Calculated properties

We ran TASK on interstitial In near the interface of amorphous HfO2 on amorphous In3GaZn2O8 (5.3 Å into the amorphous HfO2 from interface 1, bonded to 6 O at charge +3, bonded to 1 Hf + 4 O at charge +1) (remark: one site in one model; a metastable level in HSE06; includes a wider rearrangement of the stack; the defect moves or rebonds away from this site; not converged with the cell's size; the same calculation in HSE06 missed its lab check) and found that its Fermi level above the amorphous In₃GaZn₂O₈ VBM at which charge states +2 and +1 have equal formation energy is 1.20 eV.